DFT results

tetragonal Ti4AlSi3 (#139)
functional: r²SCAN
density of electronic states g(E) within roughly 0.4 eV on either side of the Fermi level: 0.569 states/eV per atom

trigonal ordered In0.5Al0.5Sb (#156), germanium incorporated on the aluminum sublattice, doped at 1 in 9, biaxially strained by -1% in the (0001) plane
functional: revTPSS
remark: doubtful
net μ_spin per cell: 0.500 Bohr magnetons
maximum site-projected spin moment: 0.052 Bohr magnetons